First-principles data

| Formula | System | Theory | Remark | Result |
|---|---|---|---|---|
| Fe cluster with 6 atoms on a free-standing MoS2 single layer containing V_S at one in 16 top S sites | lowest form found, unreacted with the surface | DFT (PBEsol) | the same calculation in r2SCAN+rVV10 missed its lab check; each separated part has a vacancy of its own; rests on an intact structure that is metastable against reacting with the surface | fragmentation energy into adsorbed clusters of 4 and 2 atoms 0.43 eV; fragmentation energy into adsorbed clusters of 3 and 3 atoms -0.24 eV |
| a 6-atom Fe cluster on bare MgO(100) | lowest form found, unreacted with the surface | r2SCAN+rVV10 | this method missed its lab check; a larger cell may hold a lower, longer shape | fragmentation energy into adsorbed clusters of 4 and 2 atoms 3.35 eV |
| Mn_6 on unpassivated Si(100) p(2×2) (buckled-dimer reconstruction) | lowest form found, unreacted with the surface | rev-vdW-DF2 | the same calculation in r2SCAN+rVV10 missed its lab check; an atom lies within the surface; includes a change of depth between the clusters; the flat form isn't level | fragmentation energy into adsorbed clusters of 4 and 2 atoms 0.93 eV |